[r2SCAN meta-GGA] CsCl-type FeCo, (111) slab, top layer half a plane of Fe, then Co: tensile surface stress τ averaged over in-plane directions = 1.9 N/m
[r2SCAN meta-GGA] rhombohedral Ti₅C₄N (R-3m), (0001) slab, top layer half a plane of N, then Ti: tensile surface stress τ averaged over in-plane directions = -3.3 N/m
[r2SCAN meta-GGA] pyrite-type SiP₂, (110) slab, top layer P, then Si₂P₂: tensile surface stress τ averaged over in-plane directions = 1.2 N/m
[r2SCAN meta-GGA] orthorhombic Ba₂RhPdIn₆ (Immm), (011) slab, top layer half a plane of Pd, then Ba: tensile surface stress τ averaged over in-plane directions = 0.7 N/m
[r2SCAN meta-GGA] CuAl2-type FeGe₂, (100) slab, top layer Ge, then Fe: tensile surface stress τ averaged over in-plane directions = 0.0 N/m
[r2SCAN meta-GGA] tetragonal ordered PbZr₀.₅Ti₀.₅O₃ (P4mm), (110) slab, top layer half a plane of Pb₂O₂, then ZrTiO₄: tensile surface stress τ averaged over in-plane directions = 1.4 N/m
[r2SCAN meta-GGA] Mg2Pd3Cu (P-3m1), (11-20) surface, ending in Mg2Pd3Cu over Mg2Pd3Cu: tensile surface stress τ averaged over in-plane directions = 1.6 N/m
[r2SCAN meta-GGA] orthorhombic LaRhSi₂ (Cmcm), (110) slab, top layer La, then Si: tensile surface stress τ averaged over in-plane directions = 1.6 N/m
[r2SCAN meta-GGA] cubic LiSr₄B₃N₆ (Im-3m), (100) slab, top layer half a plane of Sr, then N (remark: The ionisation energy lies outside the usual range, so it may be wrong): tensile surface stress τ averaged over in-plane directions = -0.1 N/m
[r2SCAN meta-GGA] orthorhombic Ho₆Co₂Al (Immm), (100) slab, top layer Ho, then Ho and Ho₂Co₂Al: tensile surface stress τ averaged over in-plane directions = 0.0 N/m
[r2SCAN meta-GGA] rhombohedral La₁₁Mn₃C₁₈ (R-3), (11-20) slab, top layer half a plane of La, then 3 C: tensile surface stress τ averaged over in-plane directions = 0.7 N/m
[r2SCAN meta-GGA] Ag2Ni2AsO6 (C2/m), (13-1) surface, ending in O over 2 O: tensile surface stress τ averaged over in-plane directions = 1.4 N/m
[r2SCAN meta-GGA] MgCoGe (P4/nmm), (001) surface, ending in Mg over Ge: tensile surface stress τ averaged over in-plane directions = 0.6 N/m
[r2SCAN meta-GGA] cubic ErCu₄Au (F-43m), (110) slab, top layer half a plane of Cu, then ErCu₂Au: tensile surface stress τ averaged over in-plane directions = 1.3 N/m
[r2SCAN meta-GGA] tetragonal ordered CuGa₀.₅Al₁.₅ (P-4m2), (100) slab, top layer half a plane of CuGaAl, then CuAl₂: tensile surface stress τ averaged over in-plane directions = 0.3 N/m
[r2SCAN meta-GGA] MnP-type WP (Pnma), (100) surface, ending in P over W: tensile surface stress τ averaged over in-plane directions = 1.5 N/m
[r2SCAN meta-GGA] CaCoN3 (C2/m), (001) surface, ending in N over N: tensile surface stress τ averaged over in-plane directions = -0.3 N/m
[r2SCAN meta-GGA] orthorhombic ZrIrSi (Pnma), (001) slab, top layer Zr, then Si: tensile surface stress τ averaged over in-plane directions = 3.1 N/m
[r2SCAN meta-GGA] orthorhombic Ba₃Sn₅ (Cmcm), (111) slab, top layer Ba, then Ba and Sn: tensile surface stress τ averaged over in-plane directions = 0.2 N/m
[r2SCAN+rVV10] zinc-blende InP (F-43m), (100) slab, top layer half a plane of In, then P: tensile surface stress τ averaged over in-plane directions = 0.2 N/m
[r2SCAN meta-GGA] trigonal ErAl₂Ge₂ (P-3m1), (0001) slab, top layer Al, then Ge: tensile surface stress τ averaged over in-plane directions = 2.2 N/m
[r2SCAN meta-GGA] tetragonal Cu₄Ge (I4/m), (110) slab, top layer half a plane of Ge, then Cu: tensile surface stress τ averaged over in-plane directions = 1.5 N/m
[r2SCAN+rVV10] monoclinic Ba₂GeP₂ (P2₁/c), (010) slab, top layer Ge, then 2 P: tensile surface stress τ averaged over in-plane directions = 0.4 N/m
[r2SCAN meta-GGA] cubic BaPtGe (P2₁3), (100) slab, top layer Ge, then Ba: tensile surface stress τ averaged over in-plane directions = 0.6 N/m